Calculations on ClO3F (R3m) with the Bethe-Salpeter equation for an X-ray absorption spectrum (on r²SCAN's bands) yield a BSE absorption cross-section at the first F K-edge peak of 3.74 Mb.
Calculations on GaCCl6F (P-1) (element: F) with the Bethe-Salpeter equation for an X-ray absorption spectrum (on r²SCAN's bands) yield a BSE absorption cross-section at the first F K-edge peak of 1.53 Mb.
Calculations on ZrF4·3H2O (P-1) with the Bethe-Salpeter equation for an X-ray absorption spectrum (on r²SCAN's bands) yield a BSE absorption cross-section at the first F K-edge peak of 0.67 Mb.
With the Bethe-Salpeter equation for an X-ray absorption spectrum (on r²SCAN's bands), we obtain for NF3 (P-1) (remark: at one of F's 3 sites) a BSE absorption cross-section at the first F K-edge peak of 4.82 Mb.
With the Bethe-Salpeter equation for an X-ray absorption spectrum (on r²SCAN's bands), we obtain for NOF3 (R3m) a BSE absorption cross-section at the first F K-edge peak of 4.48 Mb.